[GGA-PBEsol] TiWCu₂Ge₄ (titanium tungsten copper germanide) (P4mm, #99): enthalpy of formation = -0.17 eV per atom
[BLYP] Cu₂ScAlSe₄ (copper scandium aluminum selenide) (I4̄2m, #121): mean atomic volume = 24.8 A^3/atom
[DFT-LDA] LaTi2AlC (P4/mmm): electronic density of states near the Fermi level (within about 0.2 eV) = 0.975 states/eV per atom
[GGA-PBEsol] Ca₂Ag₃Au intermetallic (R3̄m, #166), in the unit cell of Ca₂Pd₃Au (remark: without LO-TO splitting): highest phonon wavenumber at q = 0 (without LO–TO splitting) = 262 cm-1